Simulation summary

1. Ca2NBr in R-3m, (11-20) surface, 5.5 Å film: r2SCAN electron affinity 2.05 eV
2. Ti6CSb2 in Fm-3m, (1 0 1) surface plane, 4.8 Å film: HISS (remark: doubtful) electron affinity 3.92 eV
3. Rb2PbSn2Se4 in C2/m: r2SCAN hole mass (harmonic mean over directions) 0.585 m_e
4. BaRhPtIn2 in P4/nmm, (1 0 0) surface plane, 4.6 Å film: HSE06 calculated band gap 0.00 eV
5. MnTiVSe4 in P1, magnesium on the titanium site, 1 in 4: r²SCAN+rVV10 net spin moment of the cell 0.000 μB, largest spin moment on one atom 4.450 μB
6. TiCuAl4 in I4/mmm, tungsten on the titanium site, 1 in 4: r2SCAN density of states within about 0.4 eV of the Fermi level 0.557 states/eV per atom
7. CrFeSb4 in P2/m: r²SCAN+rVV10 density of states within about 0.2 eV of the Fermi level 0.416 states/eV per atom, spin polarisation near the Fermi level -50.73 %, largest spin moment on one atom 3.354 μB
8. MgCdHg6S8 in P-42m, tellurium on the sulfur site (next to 1 Cd and 3 Hg), 1 in 16: PBEsol+D3 calculated gap between filled and empty levels 0.097 eV
9. CaLaPd2P2 in C2/m: PBEsol volume 19.8 Å³/atom
10. Ba2P7Br in P2_1/m, germanium on the phosphorus site (site 5 of 5), 1 in 28: PBEsol (remark: doubtful) substitution energy 1.25 eV
11. Nb5SnGe2 in Fmmm, neutral tin self-interstitial, 32-atom cell: PBEsol density of states within about 0.4 eV of the Fermi level 0.529 states/eV per atom
12. Cu2HgBr3I in P1: SG4 calculated widest gap near the Fermi level 0.382 eV, calculated gap between filled and empty levels 0.382 eV
13. HgGa2S2Se2 in P1, neutral gallium monovacancy (site 1 of 2), 35-atom cell: HSE06 mean outward shift of the defect site's first shell of neighbours -0.169 Å, largest shift of a host atom 1.214 Å
14. NiAu2 in C2/m: MACE-MPA-0 (machine-learned potential) lowest optical phonon at the zone centre (negative if imaginary) 60.30 cm⁻¹
15. NaBH3 in P-1, potassium on the sodium site, 1 in 12: HSE06 calculated widest gap near the Fermi level 5.795 eV, calculated gap between filled and empty levels 5.795 eV
16. BaSr2RhO5 in Immm, (0 1 0) surface plane, 11.9 Å film: optPBE-vdW (remark: doubtful: it includes the strain energy of another functional's geometry) surface energy 1.55 J/m2